Simulation summary

Q: What does r2SCAN on HSE06 geometries give for Cu_Hf in zircon-type hafnium orthosilicate (charge -1, spin 1, about C2v symmetry, nucleus: Cu with 6 O at 1.99 to 2.18 Å, part of the defect and with the most spin) (remark: transition-metal guests' couplings missed their lab check; the orbital term is left out, and may be large)?
A: The axial ⁶³Cu hyperfine coupling b (A∥ = a + 2b) is 15.7 MHz.

Task: estimate the r2SCAN on HSE06 geometries result for Cu_Mg in rock-salt magnesia (charge +1, spin 1, about Oh symmetry, nucleus: Cu with 6 O at 2.03 Å, part of the defect and with the most spin) (remark: transition-metal guests' couplings missed their lab check; the orbital term is left out, and may be large).
Answer: axial ⁶³Cu hyperfine coupling b (A∥ = a + 2b) 0.00 MHz

Q: What does r2SCAN on HSE06 geometries give for a Cu_i-Ge_Si pair in alpha-quartz silicon dioxide (charge 0, spin 1/2, about C1 symmetry, nucleus: Cu with 2 O at 1.93 to 1.98 Å and 1 Ge at 2.33 Å, part of the defect and with the most spin) (remark: transition-metal guests' couplings missed their lab check; this charge is never the stable one; the orbital term is left out, and may be large)?
A: The axial ⁶³Cu hyperfine coupling b (A∥ = a + 2b) is -93.7 MHz.

Task: estimate the r2SCAN on HSE06 geometries result for a Cu_i-La_Hf pair in baddeleyite-type hafnium dioxide (charge -1, spin 1/2, about C1 symmetry, nucleus: Cu with 3 O at 1.94 to 2.23 Å and 4 Hf at 2.59 to 2.77 Å, part of the defect and with the most spin) (remark: transition-metal guests' couplings missed their lab check; this charge is never the stable one; the orbital term is left out, and may be large).
Answer: axial ⁶³Cu hyperfine coupling b (A∥ = a + 2b) 39.3 MHz